According to DFT-r2SCAN, Pd2AgAu3 (Fddd) (remark: metallic, and in good metals electrons carry most of the heat) has a ratio of bulk modulus to shear modulus of 3.89, a longitudinal wave speed c_L of 3.70 km s⁻¹, a transverse wave speed c_T of 1.62 km s⁻¹, an average sound speed v_avg of 1.83 km s⁻¹, a θ_Debye of 214 K and a minimum lattice thermal conductivity of 0.60 W/mK.